First-principles data

Q: What does r²SCAN give for neutral Va_V in orthorhombic VB [Pnma, No. 62] (32-atom supercell)?
A: The density of states within about 0.4 eV of the Fermi energy is 0.365 states/eV per atom.

Task: estimate the HSE06 result for a neutral Ta vacancy (site 2 of 4) in Ta8Nb2C5 [P-1] (30-atom cell).
Answer: density of states within about 0.4 eV of the Fermi energy 0.284 states/eV per atom

Task: estimate the optPBE-vdW result for tetragonal SrCa6Mg2 [P4/mmm, No. 123].
Answer: density of states within about 0.4 eV of the Fermi energy 1.152 states/eV per atom

Task: estimate the rev-vdW-DF2 result for tetragonal V5RuGa2 [P-4m2, No. 115].
Answer: density of states within about 0.4 eV of the Fermi energy 1.034 states/eV per atom

Task: estimate the r2SCAN+SOC result for neutral Va_Sc (12-fold site) in trigonal Sc6IrSb2 [P31m, No. 157] (27-atom supercell).
Answer: density of states within about 0.4 eV of the Fermi energy 0.870 states/eV per atom

Task: estimate the r²SCAN result for orthorhombic TiWCo4Ni2 [Pmm2, No. 25].
Answer: density of states within about 0.4 eV of the Fermi energy 0.499 states/eV per atom, spin polarization around the Fermi energy -51.27 % and largest on-site spin moment 0.923 μ_B

Task: estimate the GGA-PBEsol result for a neutral Na vacancy (site 1 of 3) in Na3HgF6 [R3] (30-atom cell) (remark: doubtful: the average over energy may be far from the value at the Fermi level itself, and can even change the other way).
Answer: density of states within about 0.4 eV of the Fermi energy 0.568 states/eV per atom

Task: estimate the GGA-PBEsol result for monoclinic LaMoCuAl5 [C2, No. 5].
Answer: density of states within about 0.4 eV of the Fermi energy 0.515 states/eV per atom

Task: estimate the r²SCAN result for neutral Va_Sb in hexagonal Ti4N2PSb [P-6m2, No. 187] (32-atom supercell).
Answer: density of states within about 0.4 eV of the Fermi energy 0.532 states/eV per atom

Q: What does BEEF-vdW give for Ti2MoRh9 [P4/mmm]?
A: The density of states within about 0.4 eV of the Fermi energy is 0.742 states/eV per atom.

Q: What does GGA-PBEsol give for Al substituting for Ni in RuCoNi2Si8 [Fmmm] (1 in 4)?
A: The density of states within about 0.4 eV of the Fermi energy is 0.224 states/eV per atom.

Task: estimate the r²SCAN result for Te_Se (site 1 of 3) in monoclinic Cr7Se8 [C2/m, No. 12] (site fraction 1/16).
Answer: density of states within about 0.4 eV of the Fermi energy 0.470 states/eV per atom, spin polarization around the Fermi energy 9.01 %, net spin magnetic moment per cell 7.552 μ_B and largest on-site spin moment 3.519 μ_B

Task: estimate the HSE06 result for Pb_In in orthorhombic Au4InBi [Cmcm, No. 63] (with 12.5% lead) (remark: doubtful).
Answer: density of states within about 0.4 eV of the Fermi energy 0.278 states/eV per atom

Task: estimate the GGA-PBEsol result for a neutral Li vacancy (next to 4 Ga and 4 Li) in Li2RhGa [F-43m] (32-atom cell).
Answer: density of states within about 0.4 eV of the Fermi energy 0.334 states/eV per atom

Task: estimate the GGA-PBEsol result for neutral Va_Mg (site 1 of 2) in tetragonal Mg3Pd12Al [P4/mmm, No. 123] (32-atom supercell).
Answer: density of states within about 0.4 eV of the Fermi energy 0.855 states/eV per atom

Task: estimate the r²SCAN result for Si substituting for Ge (site 1 of 2) in Sc3UCo6Ge2 [P3m1] (16.7% Si).
Answer: density of states within about 0.4 eV of the Fermi energy 0.974 states/eV per atom

Task: estimate the GGA-PBEsol result for Li_Mg in tetragonal MgCo2B2 [I4/mmm, No. 139] (site fraction 1/5).
Answer: density of states within about 0.4 eV of the Fermi energy 0.445 states/eV per atom

Task: estimate the GGA-PBEsol result for neutral Va_V in cubic NbVF6 [Fm-3m, No. 225] (32-atom supercell) (remark: not the ground state).
Answer: density of states within about 0.4 eV of the Fermi energy 0.430 states/eV per atom, spin polarization around the Fermi energy -18.21 %, net spin magnetic moment per cell 7 μ_B and largest on-site spin moment 2.062 μ_B

Q: What does r²SCAN give for neutral H_i in hexagonal Zr4C3P [P6_3/mmc, No. 194] (48-atom supercell)?
A: The density of states within about 0.4 eV of the Fermi energy is 0.192 states/eV per atom.

Task: estimate the r²SCAN result for neutral Va_Sc (9-fold site) in orthorhombic Sc5Rh2Au [Fmmm, No. 69] (32-atom supercell).
Answer: density of states within about 0.4 eV of the Fermi energy 0.825 states/eV per atom

Q: What does GGA-PBEsol give for Pt substituting for Ni (site 3 of 3) in PdNi5 [P-3m1] (5% Pt)?
A: The density of states within about 0.4 eV of the Fermi energy is 1.491 states/eV per atom, the spin polarization around the Fermi energy is -63.53 %, the net spin magnetic moment per cell is 14.08 μ_B and the largest on-site spin moment is 0.755 μ_B.

Task: estimate the HSE06 result for CsCl-type VRu.
Answer: density of states within about 0.4 eV of the Fermi energy 1.160 states/eV per atom

Q: What does r2SCAN+D3(BJ) give for monoclinic ZrSn3Se8 [P2/m, No. 10] (remark: doubtful)?
A: The density of states within about 0.4 eV of the Fermi energy is 0.127 states/eV per atom.

Task: estimate the LDA result for trigonal VMoC [P3m1, No. 156].
Answer: density of states within about 0.4 eV of the Fermi energy 0.507 states/eV per atom